When a neutral Zr antisite on the Ga site in cubic Co1 Ga1 Ru1 Zr1 [F-43m, cubic] (supercell size: 32 atoms, reference: pure elements) is calculated with PET-MAD-S 1.6 (machine-learned potential), the formation energy is 0.47 eV.
We ran HSE on a neutral vacancy on the Mo sublattice (14-fold site) in tetragonal Mo3 Ta2 [I4/mmm, tetragonal] (molybdenum-rich, 25 atoms/cell) (remark: doubtful: it includes the strain energy of another functional's geometry) and found that its formation energy is 4.53 eV.
We ran MACE-MPA-0 (machine-learned potential) on a neutral vacancy on the Ta sublattice in rhombohedral K3 Se1 Ta1 Te3 [R3m, rhombohedral] (supercell size: 32 atoms, reference: pure elements) and found that its formation energy is 2.63 eV.
We ran GGA-PBEsol on a neutral La antisite on the In site in tetragonal In2 La1 Pd9 [P4/mmm, tetragonal] (supercell size: 24 atoms, reference: pure elements) and found that its formation energy is -1.42 eV.
We ran HSE on the neutral O interstitial in monoclinic Co2 La3 Sn7 [P2/m, monoclinic] (supercell size: 24 atoms, reference: pure elements) (remark: doubtful: it includes the strain energy of another functional's geometry) and found that its formation energy is -3.25 eV.
When a neutral vacancy on the Ag sublattice in triclinic Ag1 Ba2 Cu1 [P-1, triclinic] (supercell size: 32 atoms, reference: pure elements) is calculated with PET-OMat-S (machine-learned potential), the formation energy is 0.78 eV.
We ran optB88-vdW on a neutral vacancy on the Cd sublattice (next to 3 S and 1 Se) in triclinic Cd5 S2 Se2 Te1 [P1, triclinic] (supercell size: 30 atoms, reference: pure elements) (remark: doubtful: it includes the strain energy of another functional's geometry) and found that its formation energy is 3.26 eV.
When a neutral vacancy on the Ir sublattice (site 1 of 3) in orthorhombic Cu1 Ir3 La4 [Pmm2, orthorhombic] (supercell size: 32 atoms, reference: pure elements) is calculated with HSE (remark: doubtful: it includes the strain energy of another functional's geometry), the formation energy is 0.87 eV.